scheelite-type strontium molybdate(VI) was studied in r2SCAN+rVV10, averaged at 300 K, where its mean hole mass equals 3.43 mₑ.

CdGe₂O₅ [P1̄, No. 2] was studied in r2SCAN+rVV10, averaged at 300 K, where its mean hole mass equals 5.07 mₑ.

corundum-type In2O3 [R-3c] was studied in r2SCAN+rVV10, averaged at 300 K, where its mean hole mass equals 3.40 mₑ.

ZrMo2O8 [P-31c] was studied in r2SCAN+rVV10, averaged at 300 K, where its mean hole mass equals 7.18 mₑ.

Within r2SCAN, averaged at 300 K, over all directions, Ga4GeSb2Se [I-42m] is found to have a mean hole mass of 0.36 mₑ.

Within r2SCAN+rVV10, averaged at 300 K, AgMg2GaTe4 [I-42m] is found to have a mean hole mass of 0.79 mₑ.

Within r2SCAN, averaged at 300 K, over all directions, Sc₂GeTe₄ [C2/m, No. 12] is found to have a mean hole mass of 0.57 mₑ.

Ca3SnTe4 [R-3m] was studied in r2SCAN+rVV10, without spin-orbit coupling, averaged at 300 K, over all directions, where its mean hole mass equals 0.61 mₑ.

Sc2(CN2)3 [R-3c] was studied in r2SCAN, averaged at 300 K, over all directions, where its mean hole mass equals 2.48 mₑ.

Y2MoO3(SeO3)3 [P-1] was studied in r2SCAN+rVV10, averaged at 300 K, where its mean hole mass equals 4.82 mₑ.

Within r2SCAN+rVV10, averaged at 300 K, MgCdBr4 [R-3m] is found to have a mean hole mass of 3.30 mₑ.

Sn₃WO₆ [P6₃, No. 173] was studied in r2SCAN+rVV10, averaged at 300 K, where its mean hole mass equals 2.86 mₑ.

Within r2SCAN, averaged at 300 K, over all directions, Ca2P2Se6 [P21/c] is found to have a mean hole mass of 1.82 mₑ.

Within r2SCAN+rVV10, without spin-orbit coupling, averaged at 300 K, over all directions, PbBi₂Se₄ [R3̄m, No. 166] is found to have a mean hole mass of 0.38 mₑ.

Within r2SCAN, averaged at 300 K, over all directions, orthorhombic rubidium calcium trifluoride is found to have a mean hole mass of 6.59 mₑ.

Within r2SCAN, averaged at 300 K, over all directions, magnesium hydroxide fluoride [Pnma, No. 62] is found to have a mean hole mass of 2.17 mₑ.